First-principles data

Compound, Space group, System, Functional, Remark, Result, experiment
β-lanthanum scandium borate, -, temperature: 300, Boltzmann equation in r2SCAN+U, -, "average lattice thermal conductivity at 300 K from the Boltzmann transport equation with r2SCAN+U 2.80 W/m-K; lattice thermal conductivity along the least conductive direction at 300 K (r2SCAN+U) 2.73 W/m-K; κL,max/κL,min (r2SCAN+U, 300 K) 1.04; mode-averaged phonon linewidth normalized by frequency at 300 K in r2SCAN with a Hubbard U correction 2.7 %; off-diagonal share of the phonon thermal conductivity at 300 K in an r2SCAN+U BTE calculation 23.58 %", LaSc3(BO3)4 (phase not stated): thermal conductivity = 3.52 W/(m K) (undoped host)
MgNi2F6, P42/mnm, "temperature: 300, grain: 20", Boltzmann equation in r2SCAN+U, without scattering by spins, average lattice thermal conductivity at 300 K from the Boltzmann transport equation with r2SCAN+U 14.27 W/m-K; minimum over directions of the lattice thermal conductivity κl at 300 K from Boltzmann transport using r2SCAN with a Hubbard U correction 12.61 W/m-K; κ_lat anisotropy ratio (max/min) at 300 K from BTE calculations using r2SCAN with a Hubbard U correction 1.40; r2SCAN+U direction-averaged lattice thermal conductivity κL for 20 nm grains at 300 K 6.32 W/m-K, -
Gd3CuO6, P-1, temperature: 300, Boltzmann equation in r2SCAN+U, without scattering by spins, "average lattice thermal conductivity at 300 K from the Boltzmann transport equation with r2SCAN+U 3.67 W/m-K; lattice thermal conductivity along the least conductive direction at 300 K (r2SCAN+U) 2.99 W/m-K; κL,max/κL,min (r2SCAN+U, 300 K) 1.34", -
NiAsO3, P-31m, "temperature: 300, grain: 50", Boltzmann equation in r2SCAN+U, without scattering by spins, average lattice thermal conductivity at 300 K from the Boltzmann transport equation with r2SCAN+U 19.05 W/m-K; minimum over directions of the lattice thermal conductivity κl at 300 K from Boltzmann transport using r2SCAN with a Hubbard U correction 14.74 W/m-K; κ_lat anisotropy ratio (max/min) at 300 K from BTE calculations using r2SCAN with a Hubbard U correction 1.44; r2SCAN+U direction-averaged lattice thermal conductivity κL for 50 nm grains at 300 K 7.6 W/m-K, -
Ba3Y2Cu2PtO10, C2/m, "temperature: 300, grain: 50", Boltzmann equation in r2SCAN+U, without scattering by spins, average lattice thermal conductivity at 300 K from the Boltzmann transport equation with r2SCAN+U 3.59 W/m-K; minimum over directions of the lattice thermal conductivity κl at 300 K from Boltzmann transport using r2SCAN with a Hubbard U correction 2.79 W/m-K; κ_lat anisotropy ratio (max/min) at 300 K from BTE calculations using r2SCAN with a Hubbard U correction 1.46; r2SCAN+U direction-averaged lattice thermal conductivity κL for 50 nm grains at 300 K 2.3 W/m-K, -
double perovskite Ba2NiMoO6, -, "temperature: 300, grain: 50", Boltzmann equation in r2SCAN+U, without scattering by spins, average lattice thermal conductivity at 300 K from the Boltzmann transport equation with r2SCAN+U 6.58 W/m-K; minimum over directions of the lattice thermal conductivity κl at 300 K from Boltzmann transport using r2SCAN with a Hubbard U correction 6.58 W/m-K; κ_lat anisotropy ratio (max/min) at 300 K from BTE calculations using r2SCAN with a Hubbard U correction 1.00; r2SCAN+U direction-averaged lattice thermal conductivity κL for 50 nm grains at 300 K 3.8 W/m-K, -
Dy2MgReO6, P21/c, temperature: 300, Boltzmann equation in r2SCAN+U, without scattering by spins, average lattice thermal conductivity at 300 K from the Boltzmann transport equation with r2SCAN+U 4.71 W/m-K; minimum over directions of the lattice thermal conductivity κl at 300 K from Boltzmann transport using r2SCAN with a Hubbard U correction 4.37 W/m-K, -